Calculated properties

Formula & Method & Remark & Bond strength as the dissociation enthalpy at T = 298 K [kJ/mol] & Δ$_{r}$G (298 K, 1 bar) [kJ/mol] & Δ$_{r}$G (500 K, 1 bar) [kJ/mol] & Δ$_{r}$G (700 K, 1 bar) [kJ/mol] \\
\hline
the gas-phase reaction Zn(NMe2) → Zn + NMe2 & ωB97M-V//PBE0-D3(BJ) & not checked against measurements & 36.3 & 2 & -20 & -42 \\